DFT results

[PBE+D3(BJ)] In3GaTe2Se2 (space group P3m1), +0.8% uniaxial strain along [11-20]: energy relative to the unstrained cell = 0.322 meV/atom, uniaxial stress, positive in tension = 0.415 GPa
[GGA-PBE] ZrHfO4 (space group P-4m2), +2% biaxial strain in the (001) plane: energy relative to the unstrained cell = 14.56 meV/atom, mean in-plane stress, positive in tension = 10.28 GPa
[PET-OMat-S+D3(BJ) (machine-learned potential)] WMo₃S₈ (space group Imm2), -2.25% (010) biaxial strain: energy relative to the unstrained cell = 14.80 meV/atom, mean in-plane stress, positive in tension = -6.146 GPa
[GGA-PBEsol] nitratine (sodium nitrate), (0001)-plane biaxial strain: +1.5%, cell clamped out of plane: energy relative to the unstrained cell = 0.757 meV/atom, mean in-plane stress, positive in tension = 1.176 GPa
[r²SCAN] Pb₃Si₅ (space group Pmm2), +2% (001) biaxial strain (remark: doubtful): energy relative to the unstrained cell = 5.366 meV/atom
[GGA-PBEsol] NaCl-type tin selenide, +2% (001) biaxial strain: energy relative to the unstrained cell = 8.760 meV/atom, mean in-plane stress, positive in tension = 2.758 GPa
[r²SCAN] CsRbSr2Cl6 (space group Amm2), +0.5% biaxial strain in the (001) plane: energy relative to the unstrained cell = 0.104 meV/atom, mean in-plane stress, positive in tension = 0.133 GPa
[PET-OMat-S (machine-learned potential)] klockmannite copper(II) selenide, (0001)-plane biaxial strain: +1.6%, cell clamped out of plane: energy relative to the unstrained cell = 6.074 meV/atom, mean in-plane stress, positive in tension = 2.857 GPa
[rigid-ion Morse (force field)] Sn2GeSiO8 (space group Cmm2), +2% biaxial strain in the (001) plane: energy relative to the unstrained cell = 11.24 meV/atom, mean in-plane stress, positive in tension = 8.296 GPa
[SevenNet-l3i5 (machine-learned potential)] Ti₂MoWCN (space group Imm2), +1% (001) biaxial strain: energy relative to the unstrained cell = 3.187 meV/atom, mean in-plane stress, positive in tension = 3.975 GPa
[SevenNet-0 (machine-learned potential)] Sn₄S₅Se₃ (space group Cm), -0.8% (001) biaxial strain: energy relative to the unstrained cell = 0.694 meV/atom, mean in-plane stress, positive in tension = -0.548 GPa
[SevenNet-l3i5 (machine-learned potential)] TiTaMo₆ (space group P4/mmm), ε_[100] = +2%, uniaxial: energy relative to the unstrained cell = 2.492 meV/atom, uniaxial stress, positive in tension = 2.450 GPa
[rev-vdW-DF2] In3GaSe2S2 (space group P3m1), +4.5% biaxial strain in the (0001) plane: energy relative to the unstrained cell = 23.78 meV/atom, mean in-plane stress, positive in tension = 2.969 GPa
[GGA-PBEsol] Cd₄SSeTe₂ (space group P3m1), [0001] axis strained by +2%, remaining dimensions unchanged: energy relative to the unstrained cell = 2.401 meV/atom, uniaxial stress, positive in tension = 1.457 GPa
[PET-MAD-S 1.6 (machine-learned potential)] In₆Se₅S, atomically thin sheet, strained -1.2% along both in-plane axes: energy relative to the unstrained cell = 2.343 meV/atom, mean in-plane stress, positive in tension = -0.928 N/m
[r2SCAN+D3(BJ)] RuO4 (space group C2/c), +0.8% uniaxial strain along [001]: energy relative to the unstrained cell = -0.017 meV/atom, uniaxial stress, positive in tension = 0.201 GPa
[MACE-MPA-0 (machine-learned potential)] Ge₃Si₃N₈ (space group C2), -1.5% (001) biaxial strain: energy relative to the unstrained cell = 6.977 meV/atom, mean in-plane stress, positive in tension = -7.100 GPa
[MACE-MPA-0 (machine-learned potential)] Pb₃CdSn₂S₆ (space group Cmmm), +0.75% (100) biaxial strain: energy relative to the unstrained cell = 1.029 meV/atom, mean in-plane stress, positive in tension = 0.837 GPa
[PET-OMat-S+D3(BJ) (machine-learned potential)] Sc₃Al₂N₅ (space group R3̄m), +1.6% (0001) biaxial strain: energy relative to the unstrained cell = 8.258 meV/atom, mean in-plane stress, positive in tension = 8.005 GPa
[CHGNet 0.3.0 (machine-learned potential)] Si₂GeO₆ (space group C2), -1% (001) biaxial strain: energy relative to the unstrained cell = 0.554 meV/atom, mean in-plane stress, positive in tension = -0.633 GPa
[MACE-MPA-0 (machine-learned potential)] TiTaAl₄ (space group Imma), ε_[010] = -1.5%, uniaxial: energy relative to the unstrained cell = 1.322 meV/atom, uniaxial stress, positive in tension = -1.762 GPa
[RPBE] InGaN₂ (space group P4̄m2), +5.4% shear, axes [110] and [001]: energy relative to the unstrained cell = 12.68 meV/atom, shear stress = 5.346 GPa
[PET-OMat-S+D3(BJ) (machine-learned potential)] HfSnS₂Se₂ (space group P2/m), +3% (100) biaxial strain: energy relative to the unstrained cell = 15.77 meV/atom, mean in-plane stress, positive in tension = 3.329 GPa
[GGA-PBE] YSc₄N₅ (space group Immm), -1% (100) biaxial strain: energy relative to the unstrained cell = 3.475 meV/atom, mean in-plane stress, positive in tension = -4.454 GPa